Calculated properties

Crystal & Space group & Case & Functional & Result \\
\hline
(001)-oriented BaSr$_{2}$RhBO$_{2}$N surface & P4/nmm, no. 129 & - & r2SCAN+rVV10 & surface energy 0.42 J/m² \\
Mn$_{2}$Fe$_{3}$ intermetallic & C2/c, no. 15 & (11-3) surface & DFT-r2SCAN & E$_{vac}$ − E$_{F}$ 4.01 eV \\